Simulation summary

| formula | system | theory | remark | core-level In 3d binding-energy shift (relative to its element's mean in the defect-free film) [eV] |
|---|---|---|---|---|
| InGaZnO<sub>4</sub> (amorphous) | In atom (neighbours O at 2.04, 2.11 and 2.12 Å; H at 1.71 Å; nearest metal In at 3.23 Å; 1.71 Å from the defect) at an O vacancy holding one H (charge -1; as H on metal; the missing O was bonded to 3 In and 1 Zn; nearest metals Zn at 1.6 Å, In at 1.9 Å, In at 2.4 Å, In at 2.4 Å and Ga at 3.5 Å) | HSE06 ΔSCF on r2SCAN geometries | not checked against measurements; a learned potential made the glass; metals trap two of the electrons, and in HSE06 such forms are almost never as stable as charge +1; without the cell's charged background, about 0.2 eV higher per unit of positive charge | 0.12 |